Sr₂Ca₂Mg₃ (Cmmm, #65) was studied in DFT (r2SCAN), where its free-carrier plasma energy without interband screening equals 4.31 eV, its lowest principal unscreened plasma frequency equals 4.17 eV, its position of the lowest plasmon resonance equals 8.71 eV, its quasi-static Q_LSPR (−ε1/ε2) at 633 nm equals 0.67, its solar absorptivity of the opaque material equals 32 % and its fraction of daylight transmitted by a 10-nm-thick film equals 46 %.
Within DFT (r2SCAN), Sc3Ru3SiAs2 (P-62m) is found to have a free-carrier plasma energy without interband screening of 3.73 eV, a lowest principal unscreened plasma frequency of 1.07 eV, a position of the lowest plasmon resonance of 19.56 eV, a solar absorptivity of the opaque material of 48 %, a fraction of daylight transmitted by a 10-nm-thick film of 23 % and a width of the photon-energy range with hyperbolic dispersion of 1.01 eV.
Within DFT (r2SCAN), CaAgAu (Pnma, #62) is found to have a free-carrier plasma energy without interband screening of 4.39 eV, a lowest principal unscreened plasma frequency of 4.15 eV, a position of the lowest plasmon resonance of 8.74 eV, a quasi-static Q_LSPR (−ε1/ε2) at 633 nm of 0.42, a solar absorptivity of the opaque material of 36 % and a fraction of daylight transmitted by a 10-nm-thick film of 31 %.
Within DFT (r2SCAN), HfNb₃Mn₄ (P4/mmm, #123) is found to have a free-carrier plasma energy without interband screening of 5.20 eV, a position of the lowest plasmon resonance of 11.45 eV, a solar absorptivity of the opaque material of 41 %, a fraction of daylight transmitted by a 10-nm-thick film of 9 %, a width of the photon-energy range with hyperbolic dispersion of 0.00 eV and a mean ε2 over 800–2500 nm (interband only, no Drude term) of 16.
TiMoZn₆ (P4/mmm, #123) was studied in DFT (r2SCAN), where its free-carrier plasma energy without interband screening equals 3.92 eV, its lowest principal unscreened plasma frequency equals 3.28 eV, its position of the lowest plasmon resonance equals 15.00 eV, its solar absorptivity of the opaque material equals 51 %, its fraction of daylight transmitted by a 10-nm-thick film equals 30 % and its width of the photon-energy range with hyperbolic dispersion equals 0.00 eV.
Within DFT (r2SCAN), NiRhBi₂ (P3̄m1, #164) is found to have a free-carrier plasma energy without interband screening of 6.11 eV, a lowest principal unscreened plasma frequency of 5.09 eV, a position of the lowest plasmon resonance of 16.02 eV, a quasi-static Q_LSPR (−ε1/ε2) at 633 nm of 0.45, a solar absorptivity of the opaque material of 34 % and a fraction of daylight transmitted by a 10-nm-thick film of 31 %.
TmSb (Pm-3m) was studied in r2SCAN+rVV10, where its free-carrier plasma energy without interband screening equals 4.43 eV, its position of the lowest plasmon resonance equals 15.67 eV, its solar absorptivity of the opaque material equals 45 %, its fraction of daylight transmitted by a 10-nm-thick film equals 44 % and its mean ε2 over 800–2500 nm (interband only, no Drude term) equals 28.
Within DFT (r2SCAN), ZrCr3Ge2 (P63/mmc) is found to have a free-carrier plasma energy without interband screening of 1.79 eV, a lowest principal unscreened plasma frequency of 1.74 eV, a position of the lowest plasmon resonance of 17.67 eV, a solar absorptivity of the opaque material of 46 %, a fraction of daylight transmitted by a 10-nm-thick film of 21 % and a width of the photon-energy range with hyperbolic dispersion of 0.00 eV.
Within DFT (r2SCAN), Ca4Au5Ge2 (P2/m) is found to have a free-carrier plasma energy without interband screening of 3.86 eV, a lowest principal unscreened plasma frequency of 3.48 eV, a position of the lowest plasmon resonance of 11.48 eV, a quasi-static Q_LSPR (−ε1/ε2) at 633 nm of 0.73, a solar absorptivity of the opaque material of 41 % and a fraction of daylight transmitted by a 10-nm-thick film of 40 %.
Within DFT (r2SCAN), Ta₅Ru₆Pd (Immm, #71) is found to have a free-carrier plasma energy without interband screening of 2.48 eV, a lowest principal unscreened plasma frequency of 2.10 eV, a position of the lowest plasmon resonance of 16.36 eV, a solar absorptivity of the opaque material of 43 %, a fraction of daylight transmitted by a 10-nm-thick film of 12 % and a width of the photon-energy range with hyperbolic dispersion of 0.00 eV.
Pd₃PtAu₄ (I4/mmm, #139) was studied in DFT (r2SCAN), where its free-carrier plasma energy without interband screening equals 6.35 eV, its lowest principal unscreened plasma frequency equals 5.98 eV, its quasi-static Q_LSPR (−ε1/ε2) at 633 nm equals 0.53, its solar absorptivity of the opaque material equals 33 %, its fraction of daylight transmitted by a 10-nm-thick film equals 29 % and its width of the photon-energy range with hyperbolic dispersion equals 0.00 eV.
Within DFT (r2SCAN), CoGaSn (F4̄3m, #216) is found to have a free-carrier plasma energy without interband screening of 6.39 eV, a position of the lowest plasmon resonance of 15.43 eV, a solar absorptivity of the opaque material of 39 %, a fraction of daylight transmitted by a 10-nm-thick film of 26 % and a mean ε2 over 800–2500 nm (interband only, no Drude term) of 17.
Ba2Pd6AlB (R-3m) was studied in DFT (r2SCAN), where its free-carrier plasma energy without interband screening equals 3.27 eV, its lowest principal unscreened plasma frequency equals 2.62 eV, its position of the lowest plasmon resonance equals 11.06 eV, its solar absorptivity of the opaque material equals 48 %, its fraction of daylight transmitted by a 10-nm-thick film equals 29 % and its width of the photon-energy range with hyperbolic dispersion equals 0.00 eV.
CuAu₂ (I4/mmm, #139) was studied in DFT (r2SCAN), where its free-carrier plasma energy without interband screening equals 8.47 eV, its lowest principal unscreened plasma frequency equals 8.22 eV, its quasi-static Q_LSPR (−ε1/ε2) at 633 nm equals 1.3, its solar absorptivity of the opaque material equals 22 %, its fraction of daylight transmitted by a 10-nm-thick film equals 44 % and its width of the photon-energy range with hyperbolic dispersion equals 0.00 eV.
Within DFT (r2SCAN), Ti₄TaCo (Cmmm, #65) is found to have a free-carrier plasma energy without interband screening of 3.40 eV, a lowest principal unscreened plasma frequency of 2.96 eV, a position of the lowest plasmon resonance of 18.08 eV, a solar absorptivity of the opaque material of 41 %, a fraction of daylight transmitted by a 10-nm-thick film of 19 % and a width of the photon-energy range with hyperbolic dispersion of 0.00 eV.
Sr₃Cu₂Zn₄ (P6̄m2, #187) was studied in DFT (r2SCAN), where its free-carrier plasma energy without interband screening equals 5.01 eV, its lowest principal unscreened plasma frequency equals 3.43 eV, its position of the lowest plasmon resonance equals 10.12 eV, its quasi-static Q_LSPR (−ε1/ε2) at 633 nm equals 1.6, its solar absorptivity of the opaque material equals 28 % and its fraction of daylight transmitted by a 10-nm-thick film equals 46 %.
Within DFT (r2SCAN), Nb₆WSn (Pm3̄, #200) is found to have a free-carrier plasma energy without interband screening of 3.22 eV, a position of the lowest plasmon resonance of 20.50 eV, a quasi-static Q_LSPR (−ε1/ε2) at 633 nm of 0.21, a solar absorptivity of the opaque material of 34 %, a fraction of daylight transmitted by a 10-nm-thick film of 16 % and a mean ε2 over 800–2500 nm (interband only, no Drude term) of 71.
VCo₂Al₃ (P4/mmm, #123) was studied in DFT (r2SCAN), where its free-carrier plasma energy without interband screening equals 2.78 eV, its lowest principal unscreened plasma frequency equals 1.99 eV, its position of the lowest plasmon resonance equals 18.75 eV, its quasi-static Q_LSPR (−ε1/ε2) at 633 nm equals 0.01, its solar absorptivity of the opaque material equals 44 % and its fraction of daylight transmitted by a 10-nm-thick film equals 21 %.
Within DFT (r2SCAN), Zr₅Ru₄Zn (P4/mmm, #123) is found to have a free-carrier plasma energy without interband screening of 2.84 eV, a lowest principal unscreened plasma frequency of 1.94 eV, a position of the lowest plasmon resonance of 13.44 eV, a solar absorptivity of the opaque material of 44 %, a fraction of daylight transmitted by a 10-nm-thick film of 20 % and a width of the photon-energy range with hyperbolic dispersion of 0.00 eV.
Ti₆Ta₂Mo (P3̄, #147) was studied in DFT (r2SCAN), where its free-carrier plasma energy without interband screening equals 2.22 eV, its lowest principal unscreened plasma frequency equals 1.92 eV, its position of the lowest plasmon resonance equals 9.65 eV, its quasi-static Q_LSPR (−ε1/ε2) at 633 nm equals 0.19, its solar absorptivity of the opaque material equals 38 % and its fraction of daylight transmitted by a 10-nm-thick film equals 18 %.
C15 YIr₂ (Fd3̄m, #227) was studied in DFT (r2SCAN), where its free-carrier plasma energy without interband screening equals 2.64 eV, its position of the lowest plasmon resonance equals 12.67 eV, its quasi-static Q_LSPR (−ε1/ε2) at 633 nm equals 0.17, its solar absorptivity of the opaque material equals 34 %, its fraction of daylight transmitted by a 10-nm-thick film equals 13 % and its mean ε2 over 800–2500 nm (interband only, no Drude term) equals 61.
Within DFT (r2SCAN), Mg₂Rh₄InSn (P4/mmm, #123) is found to have a free-carrier plasma energy without interband screening of 4.46 eV, a position of the lowest plasmon resonance of 17.35 eV, a solar absorptivity of the opaque material of 45 %, a fraction of daylight transmitted by a 10-nm-thick film of 26 %, a width of the photon-energy range with hyperbolic dispersion of 0.00 eV and a mean ε2 over 800–2500 nm (interband only, no Drude term) of 23.
Au3InGe (P21/m) was studied in DFT (r2SCAN), where its free-carrier plasma energy without interband screening equals 5.42 eV, its lowest principal unscreened plasma frequency equals 4.99 eV, its position of the lowest plasmon resonance equals 11.39 eV, its quasi-static Q_LSPR (−ε1/ε2) at 633 nm equals 0.75, its solar absorptivity of the opaque material equals 28 % and its fraction of daylight transmitted by a 10-nm-thick film equals 21 %.
Within DFT (r2SCAN), SrPdAs (P6₃/mmc, #194) is found to have a free-carrier plasma energy without interband screening of 4.65 eV, a lowest principal unscreened plasma frequency of 1.09 eV, a position of the lowest plasmon resonance of 1.72 eV, an energy width of the transparent range above the plasmon of 0.00 eV, a solar absorptivity of the opaque material of 49 % and a fraction of daylight transmitted by a 10-nm-thick film of 46 %.